crystal & space group & case & theory & median free path (heat carriers) [nm] & median speed (heat carriers) [km/s] & median lifetime (heat carriers) [ps] \\
\hline
monoclinic CrBiO3 & - & at 300 K & r²SCAN+U & 38 & 2.5 & 16 \\
ZnCaBaP2 & Cmc21 & at 300 K & r²SCAN+rVV10 & 32 & 2.0 & 14 \\
HfGeS3 & Pnma & at 600 K & r²SCAN+rVV10 & 9.5 & 1.8 & 4.4 \\
EuIr2P2 & P3221 & at 600 K & r2SCAN & 26 & 2.1 & 12 \\
Cr2MnO8 & P-3 & at 300 K & r²SCAN+U+rVV10 & 29 & 2.9 & 8.9 \\
ZnLi2GeS4 & Pc & at 300 K & r2SCAN & 110 & 2.5 & 39 \\
IrAgS2 & P21/m & at 300 K & r2SCAN & 34 & 2.7 & 13 \\
Y2Cl3 & C2/m & at 300 K & r²SCAN+rVV10 & 23 & 2.2 & 10 \\
AlYSe3 & Pm & at 300 K & r²SCAN+rVV10 & 8.1 & 1.6 & 5.6 \\
Cu3K3P2 & R-3m & at 300 K & r2SCAN & 11 & 2.3 & 4.5 \\
La3LuBeS7 & P63 & at 300 K & r2SCAN & 52 & 2.3 & 16 \\
YLaS3 & Pnma & at 600 K & r²SCAN+rVV10 & 2.6 & 2.0 & 1.5 \\
II-Nb2Ni4O9 & - & at 600 K & r²SCAN+U & 16 & 3.3 & 4.7 \\
La2Te4O11 & C2/c & at 600 K & r2SCAN & 8.4 & 2.0 & 3.4 \\
PdGeF6 & R-3 & at 300 K & r2SCAN & 44 & 3.1 & 14 \\
VCa5N5 & Pbcm & at 600 K & r2SCAN & 15 & 3.8 & 3.1 \\
Cr2FeO4 & I41/amd & at 600 K & r²SCAN+U & 36 & 3.7 & 7.4 \\
TaAlO4 & I41md & at 600 K & r2SCAN & 12 & 3.0 & 3.8 \\
B4TeO8 & C2/c & at 600 K & r2SCAN & 6.2 & 3.4 & 2.4 \\
CsV3O12Se2 & P63 & at 300 K & r2SCAN & 23 & 1.8 & 11 \\
Be4Te3Se & P-4m2 & at 600 K & r2SCAN & 50 & 2.2 & 23 \\
Sr5As4 & Cmce & at 300 K & r²SCAN+rVV10 & 19 & 2.1 & 7.5 \\
Mo3B2 & P4/mbm & at 300 K & r2SCAN & 71 & 3.0 & 26 \\
Hg2GeSiAs4 & I-4 & at 300 K & r²SCAN+rVV10 & 14 & 1.6 & 11 \\
VInCa2O6 & P21/c & at 300 K & r2SCAN & 21 & 3.5 & 4.3 \\
SnCr2TeO8 & Cmmm & at 300 K & r²SCAN+U & 100 & 4.1 & 21 \\
In2TeS2 & I41md & at 600 K & r²SCAN+rVV10 & 20 & 1.4 & 14 \\
thoreaulite (Ta2SnO6) & - & at 600 K & r2SCAN & 4.8 & 2.5 & 2.4 \\
AuAgSr2O4 & C2/m & at 300 K & r2SCAN & 23 & 2.0 & 13 \\
Ba2VN3 & Cmce & at 600 K & r2SCAN & 3.3 & 2.4 & 1.9 \\
SnMn2O4 & Imma & at 300 K & r²SCAN+U & 110 & 3.2 & 32 \\
AlAgTeSe & Cc & at 300 K & r²SCAN+rVV10 & 21 & 1.5 & 12 \\